DFT results

| crystal | case | functional | remark | result |
|---|---|---|---|---|
| amorphous InGaZnO4 of low density (4.75 g/cm³) | In atom (bonded to 5 O; 3.92 Å from the defect) at an O vacancy holding one H (charge -1; as H on metal; the missing O was bonded to 2 In and 1 Ga; nearest metals Ga at 1.9 Å, In at 2.0 Å, In at 3.1 Å, Zn at 3.1 Å and In at 3.8 Å) | r²SCAN | such values missed their lab check, which had only other elements; a learned potential made the glass; it may ionize in a larger cell; metals trap two of the electrons, and in HSE06 such forms are almost never as stable as charge +1 | ¹¹⁵In C_Q 200 MHz; EFG tensor asymmetry 0.81 |
| amorphous In-Ga-Zn oxide (In:Ga:Zn = 5:1:3) | In atom (bonded to 5 O; 2.90 Å from the defect) at interstitial H (charge +1; as a hydroxyl; nearest metals Zn at 2.2 Å, Ga at 2.4 Å, In at 2.5 Å, In at 2.8 Å and In at 2.9 Å) | HSE06 on r²SCAN geometries | such values missed their lab check, which had only other elements; a learned potential made the glass | ¹¹⁵In C_Q 216 MHz |
| amorphous In-Ga-Zn oxide (In:Ga:Zn = 10:1:1) | In atom (bonded to 6 O; 3.76 Å from the defect) at an O vacancy (charge +2; the missing O was bonded to 3 In and 1 Zn; nearest metals In at 2.5 Å, In at 2.5 Å, In at 2.6 Å, Zn at 2.7 Å and In at 3.3 Å) | r²SCAN | such values missed their lab check, which had only other elements; a learned potential made the glass | ¹¹⁵In C_Q -233 MHz; EFG tensor asymmetry 0.67 |